Within B3LYP-D4/C-PCM with no outer waters, aqueous [B(C4H4O6)(OH)2]⁻ (tetrahedral, singlet, ligand bound by 1 alcohol O and 1 carboxyl O, protonated at alcohol O and carboxyl O; ligand, in any protonation state: L-tartrate) is found to have a bond length from B to the ligand's alcohol O of 1.502 Å, a B–O(carboxyl) bond length of 1.545 angstrom, a minimum boron–oxygen bond length to an OH ligand of 1.422 angstrom and a largest B–O(hydroxido) bond distance of 1.453 angstrom.